Calculated properties

Sb2CuSn [Fm-3m] by PBE → average volume per atom 24.6 A^3/atom
cadmium metatantalate [P4$_2$/mnm, no. 136] by PBEsol → average volume per atom 12.4 A^3/atom